DFT-r2SCAN gives Ga<sub>2</sub>FeMn (No. 123) an average formation energy E<sub>f</sub> for a vacancy set of 1.16 eV.

DFT-PBEsol gives Pd<sub>6</sub>Y<sub>2</sub>B (No. 166) a K<sub>0</sub> of 156 GPa.

DFT-r2SCAN predicts that NiCd4 (Im-3m) has a magnetization M of 0.00 μB/atom.

r2SCAN+rVV10 gives TiLi<sub>3</sub>KO<sub>4</sub> (No. 2) a formation energy of -2.57 eV/atom.

HSE06 with spin-orbit coupling where it matters, at 300 K predicts that GaAgSi<sub>3</sub>H<sub>2</sub>Br<sub>3</sub> (No. 2) (carriers: holes) has a HSE06 density-of-states hole mass m<sub>dh</sub> of 1.29 m0.

DFT-r2SCAN gives La4Be61Si6 (P321) a calculated density of 2.92 g/cm^3, a formation energy with respect to competing phases of 28 meV/atom, an atomisation energy per atom of 3.98 eV/atom and a total density of states (TDOS) at E<sub>F</sub> of 0.12 per eV per atom.

DFT-r2SCAN predicts that the MgLi<sub>2</sub>SiSe<sub>4</sub> (101) surface (No. 82) (remark: may be polar) has a surface energy γ of 0.51 J/m².

r2SCAN+U predicts that Mo<sub>2</sub>O<sub>3</sub> (No. 167) has a particle elongation (Gibbs–Wulff construction) of 1, an equilibrium morphology flatness of 1.12, a proportion of the equilibrium particle surface occupied by the dominant facet type of 54 %, a weighted surface energy γ̄ (Wulff shape) of 1.62 J/m², a formation energy at a particle size of 5 nm of -1.766 eV/atom and a sphericity (Wulff construction) of 0.91.

DFT-r2SCAN gives low-temperature Sn<sub>2</sub>Ni<sub>3</sub> a formation energy of -0.21 eV/atom. In the lab, Sn2Ni3 (γ) shows a formation enthalpy of -192.3 kJ/mol, or -0.3986 eV/atom.

DFT-r2SCAN gives the Rh<sub>3</sub>Tm<sub>2</sub>Ge<sub>5</sub> (20-1) surface (No. 15) a work function φ of 4.32 eV.

DFT-r2SCAN gives the Ga<sub>3</sub>Pt<sub>5</sub> (311) surface (No. 65) a surface energy γ of 1.38 J/m².

DFT-r2SCAN predicts that CaNi4Sn (F-43m) has an atomic volume of 14.2 Å3/atom.

DFT-r2SCAN gives 4H-GaSb a formation energy of -0.23 eV/atom. Experiment gives GaSb (ZnS type, F-43m) a formation enthalpy of -41.7 kJ/mol (298 K).

r2SCAN+D4 gives Sb<sub>4</sub>Te (No. 166) a calculated density of 6.55 g/cm^3, a formation energy with respect to competing phases of 24 meV/atom and a total density of states (TDOS) at E<sub>F</sub> of 0.40 per eV per atom.

r2SCAN+rVV10 gives Au<sub>2</sub>BaO<sub>2</sub> (No. 141) a K<sub>0</sub> of 74 GPa.

DFT-r2SCAN gives Nb<sub>2</sub>TiZrN<sub>5</sub> (No. 8) a K<sub>0</sub> of 238 GPa.

DFT-r2SCAN gives the HfN<sub>2</sub> (001) surface (No. 140) a surface energy γ of 1.17 J/m².

DFT-r2SCAN predicts that YO<sub>2</sub>H (No. 87) has a K<sub>0</sub> of 66 GPa.

DFT-HSE06 predicts that Zn<sub>6</sub>K<sub>2</sub>O<sub>7</sub> (No. 136) has a calculated minimum direct band gap of 2.57 eV.

DFT-HSE06 predicts that Al<sub>2</sub>Cr<sub>3</sub>C (No. 213) has a highest magnetic moment on any atom of 2.81 μB, a magnetization of 0.40 T and an energy change from FM to the most stable non-FM ordering of -195 meV per magnetic atom.

DFT-r2SCAN predicts that NASICON-type NaZr<sub>2</sub>As<sub>3</sub>O<sub>12</sub> has a calculated density of 3.66 g/cm^3, a formation energy with respect to competing phases of -33 meV/atom and an atomisation energy per atom of 5.33 eV/atom.

DFT-r2SCAN predicts that Pd<sub>4</sub>Ni<sub>4</sub>W<sub>3</sub> (No. 71) has an atomic volume of 13.4 Å3/atom.

DFT-r2SCAN predicts that the Sn<sub>3</sub>Fe<sub>2</sub>Mn (221) surface (No. 65) has a surface energy γ of 1.07 J/m².

DFT-r2SCAN gives WRu2Os (Ama2) a formation energy of -0.05 eV/atom.